[HSE06] BaSrSbBr (R3m): computed smallest direct gap = 1.875 eV, shear modulus (Hill average) = 11.17 GPa, Young's modulus (Hill average) = 28.64 GPa, elastic constant C11 = 42.74 GPa, elastic constant C12 = 17.20 GPa, elastic constant C13 = 14.01 GPa
[HLE17] BaFe2P4O14 (C2/c) (remark: not the ground state): net magnetic moment = 0.48 μB per atom
[BEEF-vdW] PtNi (R-3m), FM state: net magnetic moment = 0.48 μB per atom [measured: PtNi (disordered, Fm-3m): saturation moment per atom 0.25 μB (disordered, vibrating sample magnetometer)]
[SCAN+rVV10] In2GaS (Cmcm), (010) plane strained biaxially by -2%: density of states within about 0.2 eV of the Fermi level = 0.329 states/eV per atom
[HSE06] ordered Rh5Sn0.5Ge2.5 (Pm): formation energy = -0.67 eV per atom
[GGA-PBEsol] CoNi2 (C2/m), ε_[010] = -2%, uniaxial: net magnetic moment = 0.96 μB per atom
[PET-OMAD-S (machine-learned potential)] ScPt2Hg (P4/mmm): formation energy = -0.77 eV per atom
[r2SCAN+rVV10] BTe (Fmm2): lattice constant a = 3.553 Å, lattice constant b = 15.57 Å, lattice constant c = 6.139 Å, density = 5.414 g/cm³, mean distance to the nearest neighbour = 2.006 Å, shortest distance from Te to its first shell of neighbours = 2.302 Å
[vdW-DF-cx] PdTeSe (P-3m1) (remark: doubtful: it includes the strain energy of another functional's geometry): formation energy = -0.31 eV per atom
[GGA-PBEsol] Mo2Cr2C3 (C2/m), ε_[010] = +0.75%, uniaxial: volume = 10.3 Å³ per atom
[evGW0@r2SCAN] HP1-silicon disulfide (P21/c): computed smallest direct gap = 5.402 eV
[GGA-PBEsol] Hf3CdHg2Ga6 (C2/m), at 6 GPa: density of states within about 0.4 eV of the Fermi level = 0.307 states/eV per atom
[r²SCAN] ordered Ta0.75Nb0.25N (Imm2), (010) plane strained biaxially by +1%: density of states within about 0.2 eV of the Fermi level = 0.034 states/eV per atom, energy relative to the unstrained cell = 5.397 meV/atom, mean in-plane stress, positive in tension = 7.889 GPa
[MS1] CsIBr6 (R-3) (remark: doubtful): hole mass (harmonic mean over directions) = 1.498 m_e
[PBEsol+DMFT] D022 niobium trialuminide, +0.75% [100]/[001] shear strain: largest lasting moment of a d shell in the paramagnet = 0.059 μB, largest instantaneous moment of a d shell = 1.700 μB, mass enhancement of the quasiparticles = 1.084
[r²SCAN] Al7AsSb6 (I-4m2): shear modulus (Hill average) = 33.78 GPa, Young's modulus (Hill average) = 84.86 GPa, elastic constant C11 = 109.2 GPa, elastic constant C12 = 22.82 GPa, elastic constant C13 = 42.20 GPa
[vdW-DF-cx] Ca3RuFe2O9 (P4/mmm), cell parameters taken from Sr3RuFe2O9: density of states within about 0.4 eV of the Fermi level = 0.420 states/eV per atom, spin polarisation near the Fermi level = -17.08 %, largest spin moment on one atom = 2.835 μB
[PET-OMat-S (machine-learned potential)] AlIrNiGa (F-43m): volume = 13.3 Å³ per atom
[r2SCAN+rVV10] NiAgSn8 (C222) (remark: doubtful: it includes the strain energy of another functional's geometry): formation energy = 0.02 eV per atom
[GGA-PBEsol] LaSb (lanthanum antimonide) (P4/mmm): lattice constant a = 3.880 Å, lattice constant c = 3.947 Å, density = 7.284 g/cm³, mean distance to the nearest neighbour = 3.380 Å, shortest distance from La to another atom = 3.380 Å
[PET-OMat-S (machine-learned potential)] Pt5CdSi (P4/mmm): formation energy = -0.43 eV per atom
[r²SCAN] NaTi2O4 (Fd-3m): density = 3.760 g/cm³, mean distance to the nearest neighbour = 2.034 Å, lattice constant a = 8.643 Å, shortest distance from Ti to another atom = 2.015 Å
[r²SCAN] RhIn3 (P42/mnm), at 8 GPa: change in volume = -7.321 %
[r²SCAN] GeSi7C2 (R3m), -1.5% biaxial strain in the (11-20) plane: volume = 16.0 Å³ per atom
[GGA-PBEsol] HfAlGe (Cmcm): formation energy = -0.50 eV per atom
[MACE-MPA-0 (machine-learned potential)] Sr2RhZnN (P4/mmm): shear modulus (Hill average) = 25.08 GPa, Young's modulus (Hill average) = 63.88 GPa, elastic constant C11 = 79.05 GPa, elastic constant C12 = 7.02 GPa, elastic constant C13 = 32.15 GPa, elastic constant C33 = 165.9 GPa
[GGA-PBEsol] TaRhPdZn (I-4m2): formation energy = -0.48 eV per atom
[SevenNet-l3i5 (machine-learned potential)] SrCF (C2/m): formation energy = -2.01 eV per atom
[MACE-MPA-0 (machine-learned potential)] YPt3Ge (P4mm): formation energy = -0.90 eV per atom
[r2SCAN+D3(BJ)] Bi4S3 (R-3m), cell parameters taken from Sb4S3: density of states within about 0.4 eV of the Fermi level = 0.180 states/eV per atom
[r²SCAN] anatase (titanium dioxide), +0.75% [001]/[110] shear strain: computed band gap = 2.53 eV [measured: unstrained TiO2 (anatase, I41/amd): band gap 3.15 eV]
[PBEsol+D3(BJ)] Cs2KHSe2O8 (C2/m) (remark: doubtful: it includes the strain energy of another functional's geometry): formation energy = -1.38 eV per atom